DFT results

Calculations on CHLiO2 in C2/c, No. 15 with r2SCAN+rVV10 yield a hole effective mass at 12° from the c* axis of 12 m₀ and a m_h at 12° to [100] of 38 m₀.